Computed values

[HSE06] BaS3 (Aea2), (100) facet, 13.7 Å film: surface energy = 0.25 J/m^2
[PBEsol+DMFT] MnAl (P4/mmm), Sc-on-Mn substitution, 1 in 16: largest long-lived d-shell local moment in the paramagnetic state = 2.538 μ_B, largest instantaneous d-shell magnetic moment = 2.930 μ_B
[PBEsol] AuSn3Te4 (R3m), neutral Te vacancy (site 3 of 4), 32-atom cell, from the pure elements: ΔEf = 1.25 eV
[r2SCAN+D3(BJ)-ATM] Li4OBr2 (I4/mmm), (100) facet, 7.8 Å film: surface energy = 0.51 J/m^2